{"formula": "Fe5Co", "sg": "No. 164", "case": "(11-20)-oriented surface, 7.9 Å film", "xc": "vdW-DF2", "calculated band-gap energy [eV]": 0.0}
{"formula": "YCuZn", "sg": "No. 189", "case": "(10-10)-oriented surface, 6.1 Å film", "xc": "HSE06 hybrid DFT", "calculated band-gap energy [eV]": 0.0}
{"formula": "Pb5S2SeTe2", "sg": "No. 44", "case": "(010)-oriented surface, 6.2 Å film", "xc": "HSE06 hybrid DFT", "calculated band-gap energy [eV]": 1.8}
{"formula": "In5GaSe3S3", "sg": "No. 8", "case": "2D sheet, 2 layers", "xc": "rev-vdW-DF2", "calculated band-gap energy [eV]": 1.1}
{"formula": "Ru2NiAl2", "sg": "No. 107", "case": "(110)-oriented surface, 8.3 Å film", "xc": "DFT (PBEsol)", "calculated band-gap energy [eV]": 0.0}
{"formula": "VPt2SSe5", "sg": "No. 8", "case": "2D sheet, 1 layer", "xc": "r²SCAN+D3(BJ)", "calculated band-gap energy [eV]": 0.6}
{"formula": "NiAl2", "sg": "No. 139", "case": "(100)-oriented surface, 10.0 Å film", "xc": "r2SCAN meta-GGA", "calculated band-gap energy [eV]": 0.0}
{"formula": "AlIn3Ga6P10", "sg": "No. 1", "xc": "DD-r²SCANH", "calculated band-gap energy [eV]": 2.3}
{"formula": "ZnInGa", "case": "film with its surfaces parallel to the (001) planes, about 12 Å thick (on the ordered crystal's own axes)", "xc": "HSE06 hybrid DFT", "calculated band-gap energy [eV]": 0.0}
{"formula": "BaNiO2", "sg": "No. 63", "case": "(100)-oriented surface, 5.6 Å film", "xc": "DFT (PBEsol)", "calculated band-gap energy [eV]": 0.5}
{"formula": "EuFCl", "sg": "P4/nmm", "case": "(100) surface, 6.0 Å film", "xc": "HSE06 hybrid DFT", "calculated band-gap energy [eV]": 2.6}
{"formula": "Ti4CuZn", "case": "film with its surfaces parallel to the (110) planes, about 10 Å thick", "xc": "HSE06 hybrid DFT", "calculated band-gap energy [eV]": 0.0}
{"formula": "Ba4N2HBr", "sg": "No. 166", "xc": "HSE06 hybrid DFT", "calculated band-gap energy [eV]": 2.0}
{"formula": "SnGeSi7C3", "sg": "Cm", "xc": "r²SCAN-L", "calculated band-gap energy [eV]": 0.0}
{"formula": "Mg4La2PtAg", "sg": "No. 38", "case": "(010)-oriented surface, 8.8 Å film", "xc": "HISS", "calculated band-gap energy [eV]": 0.0}
{"formula": "NbW2Mo", "sg": "No. 216", "case": "(110)-oriented surface, 11.2 Å film", "xc": "HSE06 hybrid DFT", "calculated band-gap energy [eV]": 0.0}